Computed values

crystal & case & method & remark & result \\
\hline
bare Cu(100) & reaction Ru(tmm)(CO)3 → C7H5O3Ru* + H* (by C-H scission; Ru(tmm)(CO)3 = tricarbonyl(trimethylenemethane)ruthenium), 1.01 nm² cell, gas at 10 Pa & transition-state theory on rev-vdW-DF2//r2SCAN+rVV10 & this method missed its lab check on sticking probabilities; assumes that the H is carried off; the adsorbed molecule has a nearly broken bond & lg(r_net / s⁻¹) per site, competing pathways excluded, T = 150 °C -5.5; lg(r_net / s⁻¹) per site, competing pathways excluded, T = 250 °C -2.5; lg(r_net / s⁻¹) per site, competing pathways excluded, T = 350 °C -2.1; lg(r_net / s⁻¹) per site, competing pathways excluded, T = 450 °C -1.8 \\
bare ruthenium(0001) & reaction Ru(EtCp)2 → C14H17Ru* + H* (by C-H scission; Ru(EtCp)2 = bis(ethylcyclopentadienyl)ruthenium) at a full inhibitor layer of pinacolborane (bound by HBpin → BC6H12O2* + ½ H2; 2.5 per nm²), 10 Pa gas pressure, 1.57 nm² cell & transition-state theory on rev-vdW-DF2//r2SCAN+rVV10 & not checked against measurements; assumes that the H is carried off; with estimated vibrations & lg(r_net / s⁻¹) per site, competing pathways excluded, T = 150 °C -16.1; lg(r_net / s⁻¹) per site, competing pathways excluded, T = 250 °C -13.3; lg(r_net / s⁻¹) per site, competing pathways excluded, T = 350 °C -11.4 \\